Computed values

intermetallic AgIr₂Cu₂₁ (space group P2/m) was studied in DFT-PBEsol, where its E_f equals 0.07 eV atom⁻¹.
Within DFT-HSE06, Mn2Pt5Zn (space group Pbam) (remark: doubtful: it includes the strain energy of another functional's geometry) is found to have an E_f of -0.70 eV atom⁻¹.
titanium nickel arsenide (Ti₂NiAs) (space group P2₁/m) was studied in DFT (LDA) (remark: doubtful: it includes the strain energy of another functional's geometry), where its E_f equals -0.74 eV atom⁻¹.
ordered Zr₀.₅Ti₀.₅Si₂ (space group Pmma) was studied in DFT-r2SCAN, where its E_f equals -0.60 eV atom⁻¹.
heazlewoodite (trinickel disulphide) was studied in r2SCAN+rVV10 (remark: doubtful: it includes the strain energy of another functional's geometry), where its E_f equals -0.50 eV atom⁻¹. Experimentally, it has a formation enthalpy of -47.5 kcal/mol (298 K, H2-H2S equilibrium).
Within DFT-PBEsol, titanium tungsten silicide (TiWSi₄) (space group C2/m) is found to have an E_f of -0.33 eV atom⁻¹.
PdRhSe3 (space group R-3) was studied in DFT-r2SCAN, where its E_f equals -0.39 eV atom⁻¹.
Within SCAN+rVV10, Pd6AgGa2 (space group Fmmm) is found to have an E_f of -0.41 eV atom⁻¹.
intermetallic MgBi₂ (space group C2/m) was studied in OFR2 (remark: doubtful: it includes the strain energy of another functional's geometry), where its E_f equals -0.03 eV atom⁻¹.
Within DFT-r2SCAN, Zn4Si3GeAs8 (space group C2) is found to have an E_f of -0.22 eV atom⁻¹.
intermetallic Pd₆NiAl₂ (space group Fmmm) was studied in DFT-r2SCAN, where its E_f equals -0.57 eV atom⁻¹.
intermetallic Ti₂Pd₂In (space group P4/mbm) was studied in DFT-PBEsol, where its E_f equals -0.53 eV atom⁻¹.